Calculated properties

Crystal  Space group  System  Method  Remark  net spin magnetisation per cell [Bohr magnetons]  Maximum atom-resolved spin moment [Bohr magnetons]
PbCl2-type CaF2  -  Bi_Ca defect, substituted fraction x = 1/8  PBE  -  1  0.455
Cs3RbF4  Pm-3m  neutral F vacancy (next to 4 Cs and 2 Rb), 32-atom cell  PBEsol  -  1  0.018
BeZnSe2  P3m1, #156  V_Be^{0} defect, 36-atom supercell  r2SCAN  doubtful: the moment doesn't fit the electron count, so bands are partly filled on this k-mesh  0.738  0.076
ScInO3  R-3  neutral In vacancy, 40-atom cell  AM05  -  2.998  0.486